Zn4HfSn3O12 in P-1 / HSE06 (remark: doubtful: it includes the strain energy of another functional's geometry) / mixing energy relative to ZnHfO3 and ZnSnO3 in the Pnma structure -0.674 meV per atom